{"formula": "SiO2 (amorphous, surface OH: 4.1 nm⁻²)", "case": "band of the bend of OH bonded to Si (the higher in wavenumber of 2 such; one mode per cell) at the reacting site before the step O-H* + O-Ru(EtCp)* → (O)2Ru* + EtCpH (earlier: Ru(EtCp)(dmpd) binds at O-H and loses dmpd as Hdmpd; dmpd = 2,4-dimethylpentadienyl), 1.5 nm² cell", "xc": "GGA-PBEsol", "remark": "not checked against measurements; one small patch, and a learned potential made the glass", "integrated IR absorption intensity per cell, polarised along the surface normal [km/mol]": 10}
{"formula": "silicon (111) surface terminated with one OH group per outermost atom", "case": "band of the O-H stretch of OH bonded to Si (5 modes per cell) at the reacting site before the step O-H* + MoO2Cl2 → O-MoO2Cl* + HCl, 1.2 nm² cell", "xc": "rev-vdW-DF2", "remark": "not checked against measurements; an idealized termination", "integrated IR absorption intensity per cell, polarised along the surface normal [km/mol]": 68}
{"formula": "(0001)-oriented β-Si3N4 with 6.0 NH2 and 6.0 NH surface species per nm²", "case": "band of the scissor of NH2 bonded to Si (2 modes per cell) at the reacting site after the step N-H* + Si(nPr)(OMe)3 → N-Si(nPr)(OMe)2* + MeOH, 1.5 nm² cell", "xc": "rev-vdW-DF2", "remark": "not checked against measurements; the product may have lower forms", "integrated IR absorption intensity per cell, polarised along the surface normal [km/mol]": 24}